Computed values

Calculations on monoclinic InNi2Sb (#4) with DFT-PBEsol (remark: doubtful: it includes the strain energy of another functional's geometry) yield a formation energy per atom of 0.1 eV per atom. With DFT-r2SCAN, we obtain for cubic SnCe3 (#221) a DOS within ~0.2 eV of EF of 1.594 states/eV per atom, a ⟨vF⟩ of 1.712 10⁵ m/s, a spin polarisation of the electronic states near the Fermi level of 48.28 % and a largest local spin magnetic moment μ_spin of 1.286 μ_B. With PBE+U, we obtain for HgCoO2 (Pna21) a formation energy per atom of -0.9 eV per atom. Calculations on monoclinic ordered Ta0.2Nb0.8N (#8) with PET-MAD-S 1.6 (machine-learned potential) (remark: without LO-TO splitting) yield a highest Γ-point phonon frequency of 707 cm⁻¹. Calculations on hexagonal lanthanum oxysulfide (+2.4% uniaxial strain parallel to [0001]) with PW91 yield a harmonic mean of the directional hole effective masses of 1.419 m0. Calculations on NiAs-type SnCu (#194) with WC yield a DOS within ~0.2 eV of EF of 0.310 states/eV per atom and a ⟨vF⟩ of 11.82 10⁵ m/s. Calculations on CuIn (R-3m) (on the lattice of AuIn) with PBEsol+SOC yield a DOS within ~0.2 eV of EF of 0.430 states/eV per atom. With DFT-PBEsol, we obtain for orthorhombic PdCs2As2 (#63) a formation energy per atom of -0.5 eV per atom. Calculations on simple cubic tin with WC yield a DOS within ~0.2 eV of EF of 0.557 states/eV per atom and a ⟨vF⟩ of 13.31 10⁵ m/s. With DFT-PBEsol, we obtain for monoclinic In3Sc2YN6 (#12) a volume of 12 Å3/atom. Calculations on cubic ordered Ba0.5Sr0.5Hf0.5Zr0.5O3 (#216) with HSE06@PBE yield a calculated minimum vertical band gap of 5.290 eV. With DFT-r2SCAN, we obtain for tetragonal In2Mn3Re3C2 (#115) (remark: not the ground state) a DOS within ~0.2 eV of EF of 0.607 states/eV per atom, a spin polarisation of the electronic states near the Fermi level of -41.88 % and a largest local spin magnetic moment μ_spin of 3.288 μ_B.